Simulation summary

[r2SCAN+rVV10] InSnSe2 (space group I4mm): DOS at the Fermi level (SOC included) = 0.29 per eV per atom
[r2SCAN meta-GGA] Ba2Pd6PtSi (space group C2/m): DOS at the Fermi level (SOC included) = 0.27 per eV per atom
[r2SCAN meta-GGA] NaSn5 (space group P-421m): DOS at the Fermi level (SOC included) = 0.16 per eV per atom
[r2SCAN meta-GGA] LaPtGe3 (space group I4mm): DOS at the Fermi level (SOC included) = 0.25 per eV per atom